Calculated properties

formula & symmetry & system & functional & remark & E$_{form}$ [eV] \\
\hline
Cs3SO4F & P-43m & neutral O interstitial, 36-atom cell, from the pure elements & WC & doubtful: it includes the strain energy of another functional's geometry & 2.95 \\
Ta2MoN3 & P-6m2 & neutral N vacancy (next to 6 Ta), 24-atom cell, from the pure elements & r²SCAN & - & 4.49 \\